DFT results

Formula & Case & Functional & Remark & Result \\
\hline
bare Si(001)-2×1 surface & reaction AsH2C(CH3)3(g) → AsHC(CH3)3* + H* (dissociative adsorption) at neighbouring atoms of two dimers in one row (bare Si and bare Si), 2.36 nm² supercell & HSE06-D3(BJ)//r2SCAN+rVV10 & r2SCAN+rVV10 missed its lab check on barriers; the path was followed in a higher electronic state & E$_{a}$ from the adsorbed state 0.49 eV \\
hydroxylated α-cristobalite SiO$_{2}$(101) (single silanols, 4.9 OH/nm²) & reaction O-BBr2* + H2O → O-BBr(OH)* + HBr (co-reactant's ligand exchange; following O-H* + BBr3 → O-BBr2* + HBr; the grafted B is bonded to one O of the surface), cell area 1.63 nm² & HSE06-D3(BJ)//r2SCAN+rVV10 & r2SCAN+rVV10 missed its lab check on barriers & activation energy E$_{a}$ measured from the adsorbed state 0.49 eV; saddle-point energy relative to the reactant asymptote -0.65 eV; back-reaction barrier from the surface-bound products 0.31 eV; overall barrier for reaction and desorption, taken as the largest uphill energy difference from any earlier to any later state 0.62 eV \\
otherwise clean Si$_{0.5}$Ge$_{0.5}$(001)-2×1 with its in-plane lattice constant fixed to that of Si (strain −2.0%) & reaction GeH2* → GeH* + H* (decomposition of an adsorbed fragment; the group's H moves to a surface Si atom that is two bonds from its site) bridging the two atoms of one dimer (Si and Si), 2.36 nm² supercell & HSE06-D3(BJ)//r2SCAN+rVV10 & r2SCAN+rVV10 missed its lab check on barriers; one random arrangement of the alloy; the path was followed in a higher electronic state & energy barrier 0.88 eV \\
bare Ge(100), with buckled dimers (p(2×2)) & reaction ZrCp(NMe2)3 → Zr(C5H5)(NMe2)2* + NMe2* (dissociative adsorption), 1.28 nm² cell & rev-vdW-DF2//r2SCAN+rVV10 & r2SCAN+rVV10 missed its lab check on barriers; a higher saddle may lie on the way; the saddle covers only a later part of the step & reaction barrier referenced to the starting point of the path 0.04 eV; ΔE$_{TS}$ with reactants at infinite separation as reference -1.38 eV; max(E$_{j}$ − E$_{i}$) over all states i and later states j of the reaction path 0.04 eV \\